Relaxed structures from a DFT study of these cases:
- bis(cyclopentadienyl)dimethylhafnium adsorbed on a full inhibitor layer of butanal (bound by butanal → C4H7O* + ½ H2; 3.8 per nm²) on bare Ru(0001)
- the reaction [C4H7O]* + HfCp2Me2 → Me* + [C4H7O]Hf(C5H5)2Me* (HfCp2Me2 = bis(cyclopentadienyl)dimethylhafnium) at a full inhibitor layer of butanal (bound by butanal → C4H7O* + ½ H2; 3.8 per nm²) on bare Ru(0001)
- the reaction HfCp2Me2 → C12H15Hf* + H* (by C-H scission; HfCp2Me2 = bis(cyclopentadienyl)dimethylhafnium) at a full inhibitor layer of butanal (bound by butanal → C4H7O* + ½ H2; 3.8 per nm²) on bare Ru(0001)
- bis(cyclopentadienyl)dimethylhafnium adsorbed on a full inhibitor layer of butanal (bound by butanal → C4H7O* + ½ H2; 3.8 per nm²), less one molecule per cell, on bare Ru(0001)
- the reaction [C4H7O]* + HfCp2Me2 → Me* + [C4H7O]Hf(C5H5)2Me* (HfCp2Me2 = bis(cyclopentadienyl)dimethylhafnium) at a full inhibitor layer of butanal (bound by butanal → C4H7O* + ½ H2; 3.8 per nm²), less one molecule per cell, on bare Ru(0001)
- the reaction HfCp2Me2 → C12H15Hf* + H* (by C-H scission; HfCp2Me2 = bis(cyclopentadienyl)dimethylhafnium) at a full inhibitor layer of butanal (bound by butanal → C4H7O* + ½ H2; 3.8 per nm²), less one molecule per cell, on bare Ru(0001)

They can include metastable forms and reference structures, such as a clean host or a free molecule. Learned potentials proposed many of the starting structures, and made any amorphous part.

A slab (C36H58HfO6Ru100), relaxed in r2SCAN+rVV10 with the first 50 atoms held:
201
Lattice="13.485 0 0 -6.7425 11.6784 0 0 0 30" pbc="T T F"
Ru 0 1.557 6
Ru 2.697 1.557 6
Ru 5.394 1.557 6
Ru 8.091 1.557 6
Ru 10.788 1.557 6
Ru -1.349 3.893 6
Ru 1.348 3.893 6
Ru 4.045 3.893 6
Ru 6.742 3.893 6
Ru 9.439 3.893 6
Ru -2.697 6.229 6
Ru 0 6.229 6
Ru 2.697 6.229 6
Ru 5.394 6.229 6
Ru 8.091 6.229 6
Ru -4.046 8.564 6
Ru -1.349 8.564 6
Ru 1.348 8.564 6
Ru 4.045 8.564 6
Ru 6.742 8.564 6
Ru -5.394 10.9 6
Ru -2.697 10.9 6
Ru 0 10.9 6
Ru 2.697 10.9 6
Ru 5.394 10.9 6
Ru 1.348 0.779 8.126
Ru 4.045 0.779 8.126
Ru 6.742 0.779 8.126
Ru 9.439 0.779 8.126
Ru 12.136 0.779 8.126
Ru 0 3.114 8.126
Ru 2.697 3.114 8.126
Ru 5.394 3.114 8.126
Ru 8.091 3.114 8.126
Ru 10.788 3.114 8.126
Ru -1.349 5.45 8.126
Ru 1.348 5.45 8.126
Ru 4.045 5.45 8.126
Ru 6.742 5.45 8.126
Ru 9.439 5.45 8.126
Ru -2.697 7.786 8.126
Ru 0 7.786 8.126
Ru 2.697 7.786 8.126
Ru 5.394 7.786 8.126
Ru 8.091 7.786 8.126
Ru -4.046 10.121 8.126
Ru -1.349 10.121 8.126
Ru 1.348 10.121 8.126
Ru 4.045 10.121 8.126
Ru 6.742 10.121 8.126
Ru 2.687 1.558 10.233
Ru 5.397 1.55 10.248
Ru 8.085 1.561 10.242
Ru 10.8 1.554 10.221
Ru 9.438 3.878 10.246
Ru 5.395 6.214 10.244
Ru 8.071 6.237 10.237
Ru -1.349 8.559 10.235
Ru 4.042 8.564 10.245
Ru -2.69 10.882 10.233
Ru -0.016 10.907 10.246
Ru 2.692 10.892 10.23
Ru 5.387 10.898 10.243
Ru -0.003 1.561 10.267
Ru -1.346 3.883 10.269
Ru 1.347 3.889 10.261
Ru 4.042 3.883 10.253
Ru 6.731 3.89 10.299
Ru -2.702 6.237 10.261
Ru 0.004 6.218 10.255
Ru 2.683 6.232 10.264
Ru 6.745 8.55 10.251
Ru -4.055 8.557 10.276
Ru 1.343 8.555 10.255
Ru -5.408 10.894 10.264
Ru 3.998 0.73 12.325
Ru 9.396 0.733 12.337
Ru 1.351 0.77 12.297
Ru 6.768 0.787 12.295
Ru 12.148 0.786 12.271
Ru 2.76 3.112 12.298
Ru 5.329 3.099 12.33
Ru 8.143 3.107 12.294
Ru 10.727 3.111 12.315
Ru -1.376 5.439 12.271
Ru 1.317 5.436 12.337
Ru 4.038 5.447 12.275
Ru 9.432 5.454 12.278
Ru 0.015 7.769 12.305
Ru 2.705 7.8 12.311
Ru 8.097 7.771 12.342
Ru -4.07 10.11 12.284
Ru -1.318 10.119 12.302
Ru 1.354 10.121 12.262
Ru 6.671 10.136 12.323
Ru 4.098 10.16 12.275
Ru -0.032 3.093 12.393
Ru 6.719 5.414 12.389
Ru -2.669 7.759 12.369
Ru 5.31 7.759 12.376
O 3.913 2.795 14.146
O 9.474 2.852 14.125
H 3.164 8.519 14.123
O 5.244 9.99 14.093
C 2.853 0.584 14.224
H 1.876 1.139 14.234
C 7.984 6.119 14.22
H -0.251 7.99 14.2
C -1.288 8.529 14.173
C 8.397 0.644 14.292
H 7.405 1.16 14.335
H 8.957 5.527 14.267
C 4.072 7.852 14.278
O -1.244 9.826 14.335
H -4.088 10.044 14.287
C 3.989 1.456 14.364
C 9.53 1.518 14.358
O 1.018 5.202 14.358
O 8.084 7.427 14.357
C 5.248 8.663 14.383
C 0.831 3.902 14.473
H 1.256 10.184 14.489
C -0.431 3.261 14.58
C 6.801 5.396 14.572
H -1.165 5.923 14.58
C -2.372 7.68 14.562
H 1.719 3.322 14.749
H -1.292 3.914 14.692
H 12.408 1.194 14.791
H 3.525 5.798 14.824
H 10.387 1.178 14.939
H 6.03 6.074 14.916
H 4.823 1.13 14.986
H 7.583 3.432 14.97
H -3.214 8.182 15.031
H 6.074 8.337 15.019
C -3.946 10.94 14.958
C 1.705 11.024 15.066
H -2.809 5.653 15.17
C -1.979 6.363 15.18
H 2.753 10.749 15.227
H 5.879 3.637 15.338
C 3.755 6.765 15.297
C -0.554 1.976 15.365
C 6.856 4.127 15.387
H -2.975 10.738 15.415
H 0.44 1.561 15.547
H 1.689 7.365 15.493
H -6.056 10.931 15.457
H 4.611 6.605 15.958
C -5.089 10.848 15.961
C 2.555 7.197 16.137
H -0.11 11.343 16.204
C 0.941 11.114 16.383
H 11.21 2.608 16.529
H 4.051 3.698 16.535
H -5.064 9.885 16.477
C -1.45 6.518 16.607
H -0.587 7.187 16.63
C 12.21 2.196 16.694
H 2.78 8.124 16.674
H -5.013 11.645 16.708
C 7.239 4.429 16.837
H 8.258 4.823 16.889
H 2.288 6.427 16.861
H 0.988 10.169 16.929
H 8.103 0.224 17.014
H 1.578 2.806 16.995
H -1.134 5.552 17.008
H 4.089 0.778 17.156
H 12.106 1.259 17.247
H -0.73 2.909 17.317
H 6.575 5.18 17.274
H -2.219 6.931 17.264
H 5.443 1.882 17.366
C 3.452 3.939 17.4
H 7.189 3.531 17.458
C 2.135 3.473 17.635
C 4.729 1.253 17.909
H 5.292 0.451 18.398
C 3.817 4.763 18.485
H 4.764 5.258 18.621
C 1.68 4.034 18.85
H -3.961 11.051 18.986
H 0.721 1.061 19.312
H 0.715 3.868 19.303
Hf 3.55 2.432 19.408
C 2.725 4.816 19.386
C 2.669 0.091 19.784
C 1.591 0.989 19.948
H 6.037 3.618 19.914
H 2.702 5.356 20.321
C 5.314 3.148 20.591
C 3.595 0.325 20.824
H -2.197 11.507 20.947
C 1.852 1.775 21.102
H 5.824 2.325 21.1
H 5.07 3.897 21.354
H 1.213 2.546 21.504
C 3.087 1.356 21.642
H 3.575 1.774 22.509

A slab (C36H58HfO6Ru100), relaxed in r2SCAN+rVV10 with the first 50 atoms held:
201
Lattice="13.485 0 0 -6.7425 11.6784 0 0 0 30" pbc="T T F"
Ru 0 1.557 6
Ru 2.697 1.557 6
Ru 5.394 1.557 6
Ru 8.091 1.557 6
Ru 10.788 1.557 6
Ru -1.349 3.893 6
Ru 1.348 3.893 6
Ru 4.045 3.893 6
Ru 6.742 3.893 6
Ru 9.439 3.893 6
Ru -2.697 6.229 6
Ru 0 6.229 6
Ru 2.697 6.229 6
Ru 5.394 6.229 6
Ru 8.091 6.229 6
Ru -4.046 8.564 6
Ru -1.349 8.564 6
Ru 1.348 8.564 6
Ru 4.045 8.564 6
Ru 6.742 8.564 6
Ru -5.394 10.9 6
Ru -2.697 10.9 6
Ru 0 10.9 6
Ru 2.697 10.9 6
Ru 5.394 10.9 6
Ru 1.348 0.779 8.126
Ru 4.045 0.779 8.126
Ru 6.742 0.779 8.126
Ru 9.439 0.779 8.126
Ru 12.136 0.779 8.126
Ru 0 3.114 8.126
Ru 2.697 3.114 8.126
Ru 5.394 3.114 8.126
Ru 8.091 3.114 8.126
Ru 10.788 3.114 8.126
Ru -1.349 5.45 8.126
Ru 1.348 5.45 8.126
Ru 4.045 5.45 8.126
Ru 6.742 5.45 8.126
Ru 9.439 5.45 8.126
Ru -2.697 7.786 8.126
Ru 0 7.786 8.126
Ru 2.697 7.786 8.126
Ru 5.394 7.786 8.126
Ru 8.091 7.786 8.126
Ru -4.046 10.121 8.126
Ru -1.349 10.121 8.126
Ru 1.348 10.121 8.126
Ru 4.045 10.121 8.126
Ru 6.742 10.121 8.126
Ru 2.685 1.558 10.232
Ru 5.397 1.551 10.247
Ru 8.084 1.56 10.241
Ru 10.8 1.554 10.221
Ru 9.439 3.878 10.246
Ru 5.395 6.215 10.245
Ru 8.07 6.237 10.237
Ru -1.349 8.557 10.236
Ru 4.042 8.564 10.244
Ru -2.691 10.882 10.231
Ru -0.014 10.906 10.246
Ru 2.691 10.89 10.229
Ru 5.388 10.899 10.243
Ru -0.004 1.562 10.268
Ru -1.346 3.881 10.272
Ru 1.347 3.889 10.261
Ru 4.043 3.884 10.253
Ru 6.731 3.892 10.299
Ru -2.7 6.236 10.263
Ru 0.004 6.216 10.257
Ru 2.683 6.231 10.264
Ru -4.054 8.556 10.275
Ru 1.343 8.554 10.256
Ru 6.746 8.55 10.25
Ru -5.409 10.895 10.263
Ru 4 0.731 12.32
Ru 9.396 0.735 12.334
Ru 1.35 0.772 12.298
Ru 6.769 0.786 12.296
Ru 12.148 0.787 12.273
Ru 2.76 3.114 12.298
Ru 5.328 3.1 12.329
Ru 8.144 3.108 12.293
Ru 10.726 3.112 12.318
Ru -1.373 5.439 12.273
Ru 1.318 5.434 12.336
Ru 4.038 5.447 12.277
Ru 9.433 5.452 12.279
Ru 0.014 7.767 12.307
Ru 2.706 7.802 12.311
Ru 8.099 7.769 12.342
Ru -4.069 10.111 12.283
Ru -1.317 10.117 12.3
Ru 1.354 10.119 12.262
Ru 6.67 10.137 12.323
Ru 4.098 10.161 12.274
Ru -0.031 3.093 12.401
Ru 6.717 5.415 12.394
Ru -2.666 7.759 12.372
Ru 5.313 7.76 12.373
O 3.919 2.786 14.138
O 9.437 2.856 14.126
H 3.169 8.52 14.117
O 5.249 9.992 14.088
C 2.848 0.582 14.217
H 1.872 1.143 14.236
H 8.968 5.503 14.247
C 7.992 6.094 14.206
H -0.259 7.995 14.21
C -1.294 8.535 14.182
C 8.38 0.634 14.278
H 7.38 1.138 14.318
O 8.091 7.404 14.35
C 4.08 7.854 14.274
O -1.247 9.835 14.331
H -4.072 10.034 14.268
C 3.991 1.446 14.355
C 9.501 1.523 14.355
O 1.016 5.202 14.355
C 5.254 8.666 14.381
C 0.814 3.905 14.489
H 1.245 10.175 14.503
C -0.453 3.28 14.59
C 6.81 5.382 14.583
C -2.379 7.694 14.573
H -1.308 3.946 14.674
H -1.146 5.96 14.676
H 12.42 1.2 14.807
H 1.691 3.318 14.785
H 3.52 5.807 14.832
H 10.357 1.186 14.938
H 7.301 3.29 14.85
H 6.061 6.079 14.94
C -3.958 10.934 14.942
H 4.823 1.117 14.98
H -3.227 8.203 15.024
H 6.079 8.34 15.016
C 1.695 11.022 15.067
H -2.813 5.665 15.178
C -1.998 6.39 15.224
H 2.745 10.753 15.226
C 3.768 6.774 15.298
C -0.608 2.01 15.398
C 6.836 4.109 15.398
H -2.998 10.738 15.424
H -6.079 10.929 15.383
H 1.702 7.367 15.531
H 5.8 3.808 15.579
H 0.38 1.629 15.675
H 4.631 6.605 15.947
C -5.126 10.836 15.912
C 2.587 7.225 16.156
H -0.112 11.356 16.217
H 3.541 3.423 16.278
H 11.064 2.671 16.393
H -5.119 9.872 16.425
C 0.942 11.131 16.389
H 8.656 4.443 16.525
C 12.037 2.248 16.654
C 7.589 4.305 16.716
C -1.561 6.579 16.679
H -0.708 7.259 16.743
H 2.821 8.17 16.655
H -5.063 11.631 16.66
H 2.348 6.478 16.912
H 0.996 10.195 16.949
H 8.108 0.25 17.005
H -1.264 5.624 17.121
H 4.107 0.807 17.162
H 11.868 1.318 17.202
C 3.257 3.881 17.214
H -0.963 2.958 17.329
H 1.069 3.505 17.31
H 7.234 5.19 17.252
H -2.375 6.996 17.277
H 7.473 3.437 17.371
H 5.428 1.906 17.54
C 1.957 3.917 17.764
C 4.639 1.292 17.988
H 5.191 4.65 17.994
C 4.122 4.55 18.108
H 0.586 1.138 18.436
H 5.119 0.492 18.564
H -4.104 11.112 18.782
C 2.018 4.622 18.995
C 3.359 5.017 19.2
C 1.235 1.085 19.297
Hf 3.289 2.495 19.319
C 2.303 0.178 19.487
H 1.186 4.838 19.647
H 3.739 5.553 20.055
H 5.662 3.524 20.426
C 1.143 1.896 20.457
H 0.416 2.674 20.63
C 2.88 0.44 20.746
C 4.825 2.981 20.879
H -3 11.622 21.163
C 2.162 1.498 21.349
H 5.224 2.067 21.33
H 4.456 3.603 21.702
H 2.375 1.938 22.31

A slab (C36H58HfO6Ru100), relaxed in r2SCAN+rVV10 with the first 50 atoms held:
201
Lattice="13.485 0 0 -6.7425 11.6784 0 0 0 30" pbc="T T F"
Ru 0 1.557 6
Ru 2.697 1.557 6
Ru 5.394 1.557 6
Ru 8.091 1.557 6
Ru 10.788 1.557 6
Ru -1.349 3.893 6
Ru 1.348 3.893 6
Ru 4.045 3.893 6
Ru 6.742 3.893 6
Ru 9.439 3.893 6
Ru -2.697 6.229 6
Ru 0 6.229 6
Ru 2.697 6.229 6
Ru 5.394 6.229 6
Ru 8.091 6.229 6
Ru -4.046 8.564 6
Ru -1.349 8.564 6
Ru 1.348 8.564 6
Ru 4.045 8.564 6
Ru 6.742 8.564 6
Ru -5.394 10.9 6
Ru -2.697 10.9 6
Ru 0 10.9 6
Ru 2.697 10.9 6
Ru 5.394 10.9 6
Ru 1.348 0.779 8.126
Ru 4.045 0.779 8.126
Ru 6.742 0.779 8.126
Ru 9.439 0.779 8.126
Ru 12.136 0.779 8.126
Ru 0 3.114 8.126
Ru 2.697 3.114 8.126
Ru 5.394 3.114 8.126
Ru 8.091 3.114 8.126
Ru 10.788 3.114 8.126
Ru -1.349 5.45 8.126
Ru 1.348 5.45 8.126
Ru 4.045 5.45 8.126
Ru 6.742 5.45 8.126
Ru 9.439 5.45 8.126
Ru -2.697 7.786 8.126
Ru 0 7.786 8.126
Ru 2.697 7.786 8.126
Ru 5.394 7.786 8.126
Ru 8.091 7.786 8.126
Ru -4.046 10.121 8.126
Ru -1.349 10.121 8.126
Ru 1.348 10.121 8.126
Ru 4.045 10.121 8.126
Ru 6.742 10.121 8.126
Ru 5.382 1.56 10.239
Ru 8.097 1.557 10.25
Ru -1.354 3.876 10.244
Ru 4.038 3.891 10.223
Ru -0.005 6.229 10.248
Ru 8.092 6.223 10.23
Ru 6.748 8.539 10.239
Ru -1.346 8.552 10.238
Ru -5.392 10.901 10.24
Ru -2.695 10.899 10.238
Ru -0.018 10.899 10.232
Ru 2.705 10.908 10.242
Ru 5.383 10.912 10.239
Ru 2.695 1.546 10.264
Ru 10.796 1.542 10.255
Ru -0.011 1.552 10.277
Ru 1.326 3.888 10.257
Ru 6.738 3.903 10.278
Ru 9.433 3.885 10.254
Ru -2.708 6.236 10.268
Ru 2.686 6.237 10.257
Ru 5.395 6.222 10.26
Ru -4.04 8.555 10.261
Ru 1.356 8.555 10.252
Ru 4.036 8.568 10.265
Ru 1.351 0.781 12.276
Ru 6.739 0.76 12.265
Ru 2.735 3.12 12.266
Ru 5.305 3.137 12.291
Ru 8.108 3.133 12.29
Ru 10.789 3.103 12.282
Ru -1.374 5.406 12.294
Ru 1.355 5.435 12.297
Ru 9.443 5.427 12.281
Ru 4.055 5.477 12.257
Ru 8.111 7.744 12.315
Ru 0.009 7.774 12.296
Ru 5.38 7.772 12.271
Ru -4.053 10.122 12.263
Ru -1.33 10.126 12.268
Ru 1.346 10.123 12.251
Ru 4.043 10.13 12.299
Ru 6.769 10.084 12.298
Ru 3.966 0.74 12.443
Ru 12.149 0.727 12.418
Ru 9.336 0.817 12.434
Ru -0.03 3.129 12.42
Ru 6.698 5.438 12.418
Ru -2.679 7.768 12.378
Ru 2.683 7.784 12.356
O 3.987 3.097 14.03
H 6.907 0.899 14.131
C 8.013 0.583 14.201
H -1.053 5.187 14.215
C -1.382 8.636 14.235
O 8.369 2.983 14.307
C -0.808 4.081 14.26
O 1.425 4.973 14.275
C 7.718 6.096 14.317
O 7.969 7.413 14.313
C 5.776 9.424 14.327
O -1.223 9.941 14.27
C 4.207 1.804 14.372
C 0.61 3.945 14.446
O 2.437 7.935 14.357
H -0.449 8.017 14.394
C 6.869 10.384 14.446
C 13.007 0.045 14.499
H 2.163 1.337 14.536
C 8.794 1.75 14.491
H 8.582 5.427 14.51
C 4.508 10.131 14.477
C 4.827 11.563 14.525
C 3.16 0.875 14.575
C 6.415 5.604 14.623
C -2.628 8.015 14.559
H 5.921 8.373 14.561
H 1.165 10.12 14.639
H 10.689 3.436 14.736
H 5.716 6.421 14.805
H -3.414 8.747 14.756
H 3.602 9.646 14.824
H -5.615 10.13 14.766
H 10.893 0.623 14.908
H 0.043 0.918 14.856
H 5.15 1.641 14.895
H 3.432 6.236 14.978
H 11.954 2.275 15.106
H 0.98 3.143 15.098
C -1.781 3.332 15.148
H 6.442 3.49 15.061
C 1.394 11.078 15.134
H 9.577 1.649 15.251
C 2.816 7.087 15.297
H -2.585 10.854 15.436
C 6.156 4.425 15.539
H -3.398 6.206 15.465
H -1.648 6.377 15.494
H 2.427 11.009 15.464
C -2.588 6.924 15.594
H 5.08 4.371 15.717
C -3.392 11.541 15.688
H -4.291 10.93 15.799
H -0.544 11.337 16.059
H 7.718 8.119 16.334
C 0.498 11.239 16.358
C -1.799 3.764 16.617
C 2.474 7.196 16.595
H 7.988 4.511 16.699
H -2.189 4.77 16.745
Hf 5.709 10.471 16.693
H 5.158 7.429 16.774
H 7.533 0.446 16.929
H 1.029 0.729 16.918
C 6.909 4.548 16.865
H 1.813 8.008 16.897
C 3.656 0.543 17.029
H 4.637 1.021 17.011
H -0.797 3.733 17.047
C -2.645 7.534 16.997
H 0.575 10.37 17.016
H 10.189 0.448 17.129
H -0.552 1.483 17.066
H 1.292 4.743 17.073
H -3.569 8.099 17.137
C 7.102 8.477 17.147
H 11.051 3.087 17.195
H 3.639 5.524 17.198
H -1.806 8.219 17.151
H 2.924 1.316 17.274
C 0.043 0.618 17.374
H 6.678 5.484 17.379
C 5.749 8.111 17.368
H 6.644 3.723 17.532
C 2.837 6.153 17.601
H 2.976 10.494 17.611
C 3.807 11.204 17.598
H -2.605 6.765 17.772
H -3.081 11.489 17.841
C 1.644 5.263 17.965
C 7.462 9.415 18.14
H -5.07 9.915 18.23
H 0.814 5.859 18.351
H 0.181 0.681 18.456
H 3.236 6.608 18.516
C 5.286 8.81 18.507
H 4.029 11.448 18.644
H 1.911 4.52 18.721
H 4.291 8.758 18.919
C 6.34 9.62 18.977
H 6.289 10.306 19.808

A slab (C36H58HfO6Ru100), relaxed in r2SCAN+rVV10 with the first 50 atoms held:
201
Lattice="13.485 0 0 -6.7425 11.6784 0 0 0 30" pbc="T T F"
Ru 0 1.557 6
Ru 2.697 1.557 6
Ru 5.394 1.557 6
Ru 8.091 1.557 6
Ru 10.788 1.557 6
Ru -1.349 3.893 6
Ru 1.348 3.893 6
Ru 4.045 3.893 6
Ru 6.742 3.893 6
Ru 9.439 3.893 6
Ru -2.697 6.229 6
Ru 0 6.229 6
Ru 2.697 6.229 6
Ru 5.394 6.229 6
Ru 8.091 6.229 6
Ru -4.046 8.564 6
Ru -1.349 8.564 6
Ru 1.348 8.564 6
Ru 4.045 8.564 6
Ru 6.742 8.564 6
Ru -5.394 10.9 6
Ru -2.697 10.9 6
Ru 0 10.9 6
Ru 2.697 10.9 6
Ru 5.394 10.9 6
Ru 1.348 0.779 8.126
Ru 4.045 0.779 8.126
Ru 6.742 0.779 8.126
Ru 9.439 0.779 8.126
Ru 12.136 0.779 8.126
Ru 0 3.114 8.126
Ru 2.697 3.114 8.126
Ru 5.394 3.114 8.126
Ru 8.091 3.114 8.126
Ru 10.788 3.114 8.126
Ru -1.349 5.45 8.126
Ru 1.348 5.45 8.126
Ru 4.045 5.45 8.126
Ru 6.742 5.45 8.126
Ru 9.439 5.45 8.126
Ru -2.697 7.786 8.126
Ru 0 7.786 8.126
Ru 2.697 7.786 8.126
Ru 5.394 7.786 8.126
Ru 8.091 7.786 8.126
Ru -4.046 10.121 8.126
Ru -1.349 10.121 8.126
Ru 1.348 10.121 8.126
Ru 4.045 10.121 8.126
Ru 6.742 10.121 8.126
Ru 0.011 1.545 10.249
Ru 5.381 1.538 10.224
Ru 8.093 1.541 10.243
Ru 2.692 1.554 10.23
Ru 10.784 1.554 10.223
Ru -1.354 3.888 10.238
Ru 4.056 3.909 10.246
Ru 6.748 3.91 10.236
Ru 9.45 3.902 10.25
Ru -1.355 8.558 10.241
Ru 1.36 8.558 10.247
Ru 4.05 8.56 10.236
Ru -5.395 10.904 10.249
Ru 0.001 10.904 10.247
Ru 2.706 10.889 10.249
Ru 5.384 10.904 10.248
Ru 1.354 3.893 10.254
Ru -2.693 6.237 10.281
Ru 0.012 6.227 10.25
Ru 2.698 6.23 10.278
Ru 5.401 6.224 10.252
Ru 8.098 6.234 10.27
Ru -4.044 8.563 10.262
Ru 6.742 8.564 10.268
Ru -2.692 10.902 10.275
Ru 8.103 3.11 12.24
Ru 1.348 0.81 12.273
Ru 6.716 0.828 12.296
Ru 12.126 0.878 12.325
Ru 0.039 3.14 12.288
Ru 2.733 3.109 12.307
Ru 5.442 3.102 12.25
Ru 10.795 3.057 12.292
Ru -1.311 5.393 12.3
Ru 1.358 5.423 12.299
Ru 4.068 5.431 12.286
Ru 9.455 5.443 12.332
Ru 0.026 7.797 12.288
Ru 5.387 7.75 12.282
Ru 8.075 7.805 12.325
Ru -4.058 10.139 12.31
Ru -1.313 10.147 12.304
Ru 1.357 10.15 12.26
Ru 4.032 10.063 12.327
Ru 9.39 0.746 12.381
Ru 3.99 0.801 12.413
Ru 6.738 5.443 12.402
Ru -2.663 7.76 12.355
Ru 2.685 7.758 12.405
Ru 6.82 10.108 12.367
H 5.642 11.034 13.25
O 11.363 1.911 14.05
O 6.022 1.965 14.023
O -0.09 4.432 13.973
H 3.724 3.086 14.107
C -1.233 8.7 14.119
H -0.223 8.139 14.182
C 7.647 9.693 14.228
C 4.862 1.311 14.331
C 3.596 1.982 14.319
H 7.864 3.562 14.347
C 7.964 4.669 14.273
O 9.176 5.182 14.343
C 3.691 8.354 14.343
O 3.925 9.662 14.324
O -1.173 9.989 14.341
C 10.474 0.943 14.372
C -2.338 7.86 14.478
H -4.252 11.255 14.481
C 9.104 1.14 14.575
C 6.803 5.414 14.603
H 4.554 7.691 14.563
C 2.386 7.855 14.592
H 10.918 0.027 14.748
H 8.78 2.17 14.67
H -3.199 8.426 14.794
H 1.693 8.663 14.837
C -4.696 10.33 14.827
H 7.091 6.406 14.912
H 7.329 0.016 15.046
H 4.99 0.44 14.978
H 2.733 5.769 14.954
H -1.149 6.182 14.961
H 6.472 7.999 15.044
H 13.115 0.498 15.06
H 1.601 1.929 15.129
C 7.363 8.598 15.107
H 5.566 3.774 15.212
H 11.181 3.978 15.227
H 4.749 5.33 15.209
H 1.088 6.288 15.205
C -0.237 4.062 15.282
C 8.346 0.15 15.422
C 5.697 4.831 15.442
C 2.127 6.588 15.363
C -1.961 6.75 15.41
H 2.101 10.857 15.353
C 2.631 1.798 15.466
H -2.795 6.067 15.545
H 0.704 3.989 15.824
H 2.702 0.792 15.878
C -1.424 3.86 15.852
C -4.256 9.601 15.96
C 8.349 8.502 16.127
C 13.145 0.535 16.151
H 2.949 3.819 16.218
H 0.003 1.524 16.437
H 4.706 9.308 16.399
H 12.105 0.448 16.513
H -3.36 9.805 16.526
C 2.959 2.788 16.582
H -0.717 8.069 16.625
C -1.483 7.299 16.758
C 8.295 0.611 16.879
C 6.013 5.003 16.93
C 2.394 6.755 16.859
H 8.427 7.719 16.87
H 7.792 1.58 16.962
H 3.956 2.595 16.987
H 3.447 6.971 17.05
Hf 7.185 10.388 17.043
H 9.698 3.951 17.2
H 6.93 4.47 17.194
H 6.159 6.057 17.179
H 9.303 0.722 17.288
H 11.645 2.394 17.32
C -1.679 3.478 17.272
H 1.811 7.585 17.266
H -2.304 7.747 17.325
C 5.284 9.258 17.325
H 2.237 2.711 17.399
H 2.118 5.851 17.409
H -1.047 6.503 17.367
H 5.471 8.199 17.543
H 1.01 11.573 17.5
H 5.203 4.623 17.556
C 10.558 4.153 17.845
H -0.8 3.684 17.894
H -2.813 5.236 17.91
H 4.653 9.641 18.132
H 3.028 0.075 18.232
C -4.631 11.347 18.633
H 0.751 1.431 18.667
H 10.329 3.773 18.842
C 0.917 0.386 18.869
H -4.118 9.205 18.992
C -4.843 10.004 19.042
C 6.706 11.165 19.388
C 7.315 9.893 19.502
H 5.682 11.401 19.636
H 6.835 8.991 19.849
